HSE06+rVV10 on r2SCAN+rVV10 geometries predicts that one Ir atom on free-standing monolayer 1H-WSe2 with two Se vacancies, one in each face and as close as they can be (where it lands, in a periodic sheet of 79 atoms) has a top filled electronic level, measured from the vacuum level on the side where the atom sits of -5.35 eV and a lowest unoccupied level relative to vacuum on the atom side of -3.92 eV. r2SCAN+rVV10 predicts that Cr single atom on a free-standing 1H-WS$_2$ monolayer with a single O-for-S substitution in the top S layer (where it lands from above, in a periodic sheet of 81 atoms) has a top filled electronic level, measured from the vacuum level on the side where the atom sits of -4.24 eV and a lowest unoccupied level relative to vacuum on the atom side of -3.99 eV.